First-principles data

When Zn+W co-substituted rocksalt AlN (cation-site fractions: 12.5% Zn, 4.17% W) (stress-free, one quasi-random Al40Zn6W2N48 cell) is calculated with r²SCAN+rVV10, the cell volume normalized per cation site is 17.14 Å³. When tin-doped ZrO₂, antipolar orthorhombic phase (Pbca), dopant concentration 6.25% of cation sites (clamped to the polar phase's (111) plane at -2% biaxial strain, in its own lowest orientation, one quasi-random Zr30Sn2O64 cell) is calculated with r²SCAN+rVV10, the cell volume normalized per cation site is 32.93 Å³ and the mean of the two in-plane normal stresses (positive in tension) is -7.2 GPa. When w-Zn₀.₆₇Mg₀.₃₃O:Sr with Sr at 16.7% of cation sites (stress-free, one quasi-random Zn24Mg16Sr8O48 cell) is calculated with r²SCAN+rVV10, the cell volume normalized per cation site is 25.67 Å³, the axial ratio c/a is 1.560 and the mean internal coordinate u is 0.3904. We ran r²SCAN+rVV10 on polar Pca2₁ HfO₂ with cation-site fractions of 6.25% Y and 3.12% Mo (stress-free, one quasi-random Hf29Y2MoO64 cell, lowest unconstrained path found for polarization reversal in 32 formula units) and found that its volume per cation at the transition state is 33.62 Å³ and its theoretical Eg (at the transition state) is 2.67 eV. We ran r²SCAN+rVV10 on polar Pca2₁ HfO₂ with cation-site fractions of 3.12% Sr and 6.25% Ta (stress-free, one quasi-random Hf29Ta2SrO64 cell, lowest unconstrained path found for polarization reversal in 32 formula units) and found that its volume per cation at the transition state is 33.05 Å³ and its theoretical Eg (at the transition state) is 4.18 eV. When Zn+Si co-substituted rocksalt Al₀.₇₅Sc₀.₂₅N (cation-site fractions: 4.17% Zn, 4.17% Si) (stress-free, one quasi-random Al32Sc12Si2Zn2N48 cell) is calculated with r²SCAN+rVV10, the cell volume normalized per cation site is 18.17 Å³. We ran r²SCAN+rVV10 on polar o-ZrO₂ with 6.25% of the cations replaced by Er and 1.56% of the O sites left vacant as compensation ((111) film at +2% biaxial strain, one quasi-random Zr30Er2O63 cell, uniform polarization reversal with oxygen crossing the cation planes, through Pbcm) (remark: 4f levels left out) and found that its volume per cation at the transition state is 34.43 Å³ and its theoretical Eg (at the transition state) is 3.71 eV. We ran r²SCAN+rVV10 on wurtzite GaN with Mg on 8.33% of the cation sites and Zr on 8.33% of the cation sites ((0001) film at 0% biaxial strain, one quasi-random Ga40Mg4Zr4N48 cell, lowest unconstrained path found for polarization reversal in 48 formula units) and found that its volume per cation at the transition state is 23.91 Å³, its lattice parameter ratio c/a of the transition-state structure is 1.635 and its theoretical Eg (at the transition state) is 2.09 eV. When polar Pca2₁ HfO₂ with cation-site fractions of 6.25% Mg and 6.25% W (stress-free, one quasi-random Hf28Mg2W2O64 cell, uniform polarization reversal with oxygen crossing the cation planes, through Pbcm) is calculated with r²SCAN+rVV10, the volume per cation at the transition state is 32.10 Å³ and the theoretical Eg (at the transition state) is 2.82 eV. We ran r²SCAN+rVV10 on polar Pca2₁ Hf₀.₅Zr₀.₅O₂ with cation-site fractions of 9.38% Y and 9.38% V (stress-free, one quasi-random Hf13Zr13Y3V3O64 cell) (remark: the polar phase is strongly distorted) and found that its cell volume normalized per cation site is 34.12 Å³ and its mean displacement of the anions along the polar axis from the cubic fluorite positions is 0.186 Å. We ran r²SCAN+rVV10 on tetragonal (P42/nmc) HfO₂ co-doped with 3.12 at.% Si and 3.12 at.% Ce (cation basis) (stress-free, one quasi-random Hf30SiCeO64 cell) (remark: the tetragonal cell is distorted, and is tetragonal only on average) and found that its cell volume normalized per cation site is 33.33 Å³. When polar orthorhombic (Pca21) HfO2 with Tm on 6.25% of the cation sites and compensating vacancies on 1.56% of the O sites (stress-free, one quasi-random Hf30Tm2O63 cell, uniform polarization reversal through the tetragonal structure) is calculated with r²SCAN+rVV10 (remark: the tetragonal structure is distorted; 4f levels left out), the volume per cation at the transition state is 33.46 Å³ and the theoretical Eg (at the transition state) is 4.42 eV. When polar Pca2₁ Hf₀.₅Zr₀.₅O₂ with cation-site fractions of 12.5% Al and 6.25% Mo (stress-free, one quasi-random Hf13Zr13Al4Mo2O64 cell, lowest unconstrained path found for polarization reversal in 32 formula units) is calculated with r²SCAN+rVV10 (remark: the saddle is unconfirmed), the volume per cation at the transition state is 34.42 Å³ and the theoretical Eg (at the transition state) is 2.22 eV. When GaN, layered hexagonal, buckling suppressed by constraint, cation-site dopants Sr (4.17%) and Sn (4.17%) (stress-free, one quasi-random Ga44Sr2Sn2N48 cell) is calculated with r²SCAN+rVV10, the cell volume normalized per cation site is 23.10 Å³ and the axial ratio c/a is 1.411. We ran r²SCAN+rVV10 on Mg,Ta co-doped antipolar orthorhombic Pbca Hf₀.₅Zr₀.₅O₂ with 3.12% Mg and 6.25% Ta on the cation sites (stress-free, one quasi-random Zr15Hf14Ta2MgO64 cell) and found that its cell volume normalized per cation site is 33.02 Å³. We ran r²SCAN+rVV10 on Zn+Ge co-substituted rocksalt GaN (cation-site fractions: 16.7% Zn, 16.7% Ge) (stress-free, one quasi-random Ga32Zn8Ge8N48 cell) and found that its cell volume normalized per cation site is 18.80 Å³.